Calculated properties

Formula	Case	Method	Remark	Estimated residual outward kinetic energy of HfF$_{5}$ after escape, for a recoil energy of 15.19 eV [eV]
amorphous HfO$_{2}$ with 2 F substituted for each O at 7.5 per nm², from the bare surface	recoil ejection of HfF from the surface, kick along the outward surface normal applied to HfF as a unit, 1 Hf-O and 5 Hf-F surface bonds, Hf 2.21 Å beneath the topmost atom, 1.19 nm² supercell, T = 0 K	r2SCAN molecular dynamics	not checked against measurements; it probably comes clear as an ion, and the cost of making it neutral is counted; may be off, as the trajectory didn't conserve energy well; a learned potential made the glass	0.32